DFT results

At the PBEsol level, a (001) film of ScPdIn2 (about 11 Å thick (on the ordered crystal's own axes)) shows a density of states within about 0.2 eV of the Fermi level of 0.611 states/eV per atom.
According to LDA, intermetallic Ba₂PtCuZn₆ [No. 166] has a density of states within about 0.2 eV of the Fermi level of 0.530 states/eV per atom.
At the PBEsol level, a (101)-oriented surface of intermetallic TiAu₄ [No. 87] (film thickness 16.9 Å) shows a density of states within about 0.2 eV of the Fermi level of 0.501 states/eV per atom.
At the HSEsol level, a (100)-oriented surface of intermetallic Ti₄Mo [No. 87] (film thickness 10.7 Å) shows a density of states within about 0.2 eV of the Fermi level of 0.981 states/eV per atom.
At the TM level, strontium magnesium gold germanide (SrMgAu₂Ge₂) [No. 164] shows a density of states within about 0.2 eV of the Fermi level of 0.366 states/eV per atom.
At the PBEsol level, a (100)-oriented surface of intermetallic Zr₆AuAg [No. 139] (film thickness 9.0 Å) shows a density of states within about 0.2 eV of the Fermi level of 1.296 states/eV per atom.
At the LDA level, a (001)-oriented surface of thallium iron bromide (TlFeBr₃) [No. 62] (film thickness 15.1 Å) shows a density of states within about 0.2 eV of the Fermi level of 1.389 states/eV per atom, a spin polarisation near the Fermi level of -100 % and a largest spin moment on one atom of 3.329 μB.
According to HSE06, a (10-10)-oriented surface of intermetallic Sc₄PdNi₂Zn [No. 166] (film thickness 5.2 Å) has a density of states within about 0.2 eV of the Fermi level of 0.638 states/eV per atom.
At the HSE06 level, a (001)-oriented surface of intermetallic Au₅Zn₂Al₂ [No. 12] (film thickness 15.5 Å) shows a density of states within about 0.2 eV of the Fermi level of 0.215 states/eV per atom.
According to HSE06, a (110)-oriented surface of intermetallic Ag₆ZnSn₂ [No. 71] (film thickness 11.4 Å) has a density of states within about 0.2 eV of the Fermi level of 0.311 states/eV per atom.
According to HSE06, a (11-20)-oriented surface of intermetallic Co₃Ni₂Ag [No. 187] (film thickness 6.4 Å) (remark: doubtful: the cells may be in different spin or electronic states, so their differences needn't come from the stated change) has a density of states within about 0.2 eV of the Fermi level of 0.191 states/eV per atom, a spin polarisation near the Fermi level of 6.90 % and a largest spin moment on one atom of 2.155 μB.
At the HSE06 level, a (11-20)-oriented surface of SnNb₄C₂S [No. 187] (film thickness 8.1 Å) shows a density of states within about 0.2 eV of the Fermi level of 0.460 states/eV per atom.
According to HISS, a (11-20)-oriented surface of intermetallic Ta₃Cu₂Al₃ [No. 156] (film thickness 8.7 Å) has a density of states within about 0.2 eV of the Fermi level of 0.398 states/eV per atom.
At the r²SCAN level, a (11-20)-oriented surface of intermetallic Mg₄Ag₃Sn [No. 166] (film thickness 7.1 Å) shows a density of states within about 0.2 eV of the Fermi level of 0.276 states/eV per atom.
According to SOGGA, the (101) surface of SmCo2Si2 [I4/mmm] (3.6 Å film) has a density of states within about 0.2 eV of the Fermi level of 2.478 states/eV per atom, a spin polarisation near the Fermi level of 68.39 % and a largest spin moment on one atom of 5.441 μB.
According to HSE06, a (10-11)-oriented surface of intermetallic Cr₂Mn [No. 164] (film thickness 9.9 Å) has a density of states within about 0.2 eV of the Fermi level of 0.856 states/eV per atom.
At the r²SCAN+SOC level, Ca2AgAuAs2 [P-6m2] shows a density of states within about 0.2 eV of the Fermi level of 0.018 states/eV per atom.
According to PBEsol, a (110)-oriented surface of intermetallic LaPt [No. 225] (film thickness 4.2 Å) has a density of states within about 0.2 eV of the Fermi level of 0.897 states/eV per atom.
According to r²SCAN, intermetallic WRh₃Al₂ [No. 123] has a density of states within about 0.2 eV of the Fermi level of 0.291 states/eV per atom.
At the r²SCAN+rVV10 level, a (0001)-oriented surface of intermetallic Ir₄Ni [No. 166] (film thickness 10.7 Å) shows a density of states within about 0.2 eV of the Fermi level of 1.482 states/eV per atom.
At the HSE06+D3(BJ) level, a two-dimensional crystal of hafnium tantalum tin selenide (HfTa₂SnSe₈) [No. 10] (thickness 1 layer) shows a density of states within about 0.2 eV of the Fermi level of 0.190 states/eV per atom.
At the HSEsol level, a (11-20)-oriented surface of intermetallic SrGa₅ [No. 191] (film thickness 6.8 Å) shows a density of states within about 0.2 eV of the Fermi level of 0.235 states/eV per atom.
At the r²SCAN level, a (110)-oriented surface of intermetallic TiV₂Ru [No. 216] (film thickness 8.5 Å) shows a density of states within about 0.2 eV of the Fermi level of 1.178 states/eV per atom.
At the r²SCAN level, copper zinc arsenide (CuZnAs) [No. 216] shows a density of states within about 0.2 eV of the Fermi level of 0.225 states/eV per atom and a mean Fermi velocity of 8.057 10⁵ m/s.